First-principles data

Calculations on CuIrIn4 [P4/mmm, no. 123] with MS-PBEl (remark: doubtful) yield a ΔH_mix relative to IrIn2 (Fm-3m) and CuIn2 (Fm-3m) of -9.592 meV atom⁻¹.